Calculations on Sc3In3GaN7 (R3m, no. 160) (+1% biaxial strain in (0001), no Poisson relaxation) with PET-OMat-S (machine-learned potential) yield a strain energy of 3.259 meV per atom and a ⟨σ∥⟩ (tension positive) of 4.295 GPa. Calculations on NaRhSe2 (R-3m, no. 166) with r2SCAN yield a mean atomic volume of 20 Å3/atom. Calculations on WCu4 (R-3m, no. 166) with AM05 yield a mean atomic volume of 13 Å3/atom. With r2SCAN, we obtain for Mg4Bi2O (I4/mmm, no. 139) a calculated band-gap energy of 0.2 eV. With r2SCAN, we obtain for TbAgTe2 (P-421m) a maximum local spin moment of 5.775 μ_B. With PBEsol, we obtain for MgCdZn4Se2Te4 (C222, no. 21) (remark: without LO-TO splitting) a maximum zone-center phonon frequency (no LO-TO splitting) of 287 cm^-1. With BEEF-vdW, we obtain for W2VC2Si (Cm, no. 8) (remark: doubtful: it includes the strain energy of another functional's geometry) a ΔEf of 0.1 eV/atom. With DSH, we obtain for Na2ClBr (R-3m, no. 166) a calculated band-gap energy of 7.3 eV. Calculations on Mg6Hf2ZrIn3 (C2/m, no. 12) (at 4 gigapascals) with r2SCAN yield a softest optical mode frequency at q = 0 (negative if unstable) of 81.29 cm^-1. Calculations on Cs4SiGeS6 (Cm) with r2SCAN yield a low-frequency dielectric constant of 7. With r2SCAN, we obtain for lithium niobite (LiNbO2) (P63/mmc, no. 194) (-2% (10-10) biaxial strain) (remark: without LO-TO splitting) a maximum zone-center phonon frequency (no LO-TO splitting) of 733 cm^-1. With HSE06+D3(BJ), we obtain for PtSeTe (P-3m1, no. 164) (uniaxially strained by -2.25% along [1-100]) (remark: without LO-TO splitting) a maximum zone-center phonon frequency (no LO-TO splitting) of 232 cm^-1.